crystal & space group & functional & calculated least direct gap [eV] & calculated band gap with spin-orbit coupling [eV] \\
\hline
indium monoxide & #58 & HSE06 & 2.09 & 2.10 \\